First-principles data

When GaAsO$_{4}$(01$\bar{1}$2) [P3$_{1}$21] covered by Ta$_{5}$Ge$_{3}$(110) [I4/mcm] is calculated with r²SCAN+rVV10, the shortest nearest-neighbor distance across the interface is 1.99 Å.
When ZnSe$_{2}$(100) [Pa$\bar{3}$] covered by Au(100) [Fm$\bar{3}$m] is calculated with r²SCAN+rVV10, the shortest nearest-neighbor distance across the interface is 2.52 Å and the interfacial dipole is 0.393 eV.
When Fm-3m ScSe(100) on C2/c Ba2ZnO3(001) is calculated with r²SCAN+rVV10, the shortest nearest-neighbor distance across the interface is 1.93 Å and the interfacial dipole is 1.90 eV.
We ran HSE06 with r²SCAN's spin-orbit shift on a LaOI/PtO$_{2}$ van der Waals heterostructure and found that its calculated band gap E$_{g}$ of PtO$_{2}$ is 3.43 eV and its calculated band gap E$_{g}$ of LaOI is 4.50 eV.
We ran r²SCAN with HSE06 band edges on Ga$_{2}$AsP(110) contacted by Eu (remark: this method failed a lab check: a barrier's change between two contacts on one III–V crystal; this method failed a lab check: a barrier's change between two nitrides or other such compounds on Si or Ge) and found that its barrier height Φ$_{Bn}$ is 0.934 eV and its barrier height Φ$_{Bp}$ is 0.873 eV.
When a film of Zn$_{3}$Rh on ZrO$_{2}$ is calculated with r²SCAN with HSE06 band edges (remark: a learned potential made the glass; doubtful), the barrier height Φ$_{Bp}$ is 3.97 eV.
When Ba2SrO3 [P-3m1] is calculated with DFT-r2SCAN, the formation energy is -2.81 eV/atom.
We ran r²SCAN with hybrid band edges on the GaN–Al$_{0.6}$Zn$_{0.4}$O$_{0.95}$N$_{0.24}$ interface (remark: a learned potential made the glass) and found that its valence-band offset ΔE$_{v}$ (hole barrier) is 0.514 eV.
When ZnSnAs$_{2}$(110) [I$\bar{4}$2d] covered by RbTbSe$_{2}$(0001) [R$\bar{3}$m] is calculated with r²SCAN+rVV10, the work per unit area to separate the interface into two free surfaces is 0.301 J/m^2, the shortest nearest-neighbor distance across the interface is 3.37 Å and the interfacial dipole is -3.22 eV.
When a WC(10$\bar{1}$0) [P$\bar{6}$m2]/Cu$_{2}$ZnSnSe$_{4}$(001) [I$\bar{4}$] Schottky contact, coincidence cell 3 is calculated with r²SCAN+rVV10 with HSE06 band edges (remark: this method failed a lab check: a barrier's change between two metals on one substrate), the barrier height Φ$_{Bn}$ is 0.356 eV and the barrier height Φ$_{Bp}$ is 0.408 eV.
We ran r²SCAN+rVV10 on Nb$_{2}$O$_{5}$(100) [C2/c] covered by HfO$_{2}$(011) [Pbca] and found that its work per unit area to separate the interface into two free surfaces is 1.93 J/m^2, its shortest nearest-neighbor distance across the interface is 2.00 Å and its interfacial dipole is -0.757 eV.
When an AlOCl/WSi$_{2}$N$_{4}$ van der Waals heterostructure is calculated with r²SCAN+rVV10 with HSE06 band edges, the E$_{c}$(AlOCl) - E$_{c}$(WSi$_{2}$N$_{4}$) is 1.52 eV.
We ran r²SCAN+rVV10 with HSE06 band edges on the RbDyS$_{2}$(0001) [R$\bar{3}$m]/InP(111)A [F$\bar{4}$3m] heterojunction, coincidence cell 3 (remark: 4f levels left out) and found that its E$_{v}$(RbDyS$_{2}$) - E$_{v}$(InP) is 0.862 eV and its E$_{c}$(RbDyS$_{2}$) - E$_{c}$(InP) is 2.62 eV.
When AlP(001) contacted by Er is calculated with r²SCAN with HSE06 band edges (remark: this method failed a lab check: a barrier's change between two contacts on one III–V crystal; this method failed a lab check: a barrier's change between two nitrides or other such compounds on Si or Ge; 4f levels left out), the barrier height Φ$_{Bn}$ is 0.147 eV and the barrier height Φ$_{Bp}$ is 2.11 eV.
When F-43m InSb(110) on Im-3 CoSb3(110) is calculated with r²SCAN+rVV10 with HSE06 band edges, the E$_{v}$(InSb) - E$_{v}$(CoSb$_{3}$) is -0.0600 eV and the E$_{c}$(InSb) - E$_{c}$(CoSb$_{3}$) is -0.765 eV.
When BaTiO$_{3}$(110) [P4mm] covered by NaLuS$_{2}$(10$\bar{1}$4) [R$\bar{3}$m], coincidence cell 3 is calculated with r²SCAN+rVV10, the work per unit area to separate the interface into two free surfaces is 0.900 J/m^2, the shortest nearest-neighbor distance across the interface is 2.12 Å and the interfacial dipole is 0.762 eV.